Calculated properties

| Crystal | Case | Theory | Remark | Result |
|---|---|---|---|---|
| zinc-blende gallium(III) arsenide | arsenic self-interstitial, net charge 0, electron spin 1/2, roughly Cs local symmetry | r2SCAN on HSE06 geometries | - | summed spin population Σρ(As) 0.85 electrons; summed spin population Σρ(Ga) 0.15 electrons |
| a-InGaZnO (In:Ga:Zn = 3:1:2) | O atom (bonded to 2 In and 2 Zn; 3.94 Å from the defect) at interstitial H (charge -1; as H on metal; nearest metals Ga at 1.6 Å, Zn at 2.1 Å, In at 3.1 Å, Zn at 3.2 Å and In at 3.3 Å) | DFT-r2SCAN | such values missed their lab check; a learned potential made the glass; usually not the lowest form at this charge; includes a lasting rearrangement of the glass | C_Q(¹⁷O) 0.77 MHz; EFG asymmetry parameter η 0.61 |